Simulation summary

According to HSE06 hybrid DFT, rhombohedral AlInTe2 (space group R-3m) (remark: doubtful: it includes the strain energy of another functional's geometry) has a relative energy vs. the I4/mcm polymorph of 118.0 meV per atom. According to WC, hexagonal Zr2Si (space group P63/mmc) (remark: doubtful: it includes the strain energy of another functional's geometry) has a relative energy vs. the I4/mcm polymorph of 172.2 meV per atom. According to HSE06 hybrid DFT, monoclinic AlInS2 (space group C2/m) (remark: doubtful: it includes the strain energy of another functional's geometry) has a relative energy vs. the I4/mcm polymorph of 36.59 meV per atom. At the DFT (PBEsol) level, Zr2Sn (space group P63/mmc) shows a relative energy vs. the I4/mcm polymorph of -49.67 meV per atom.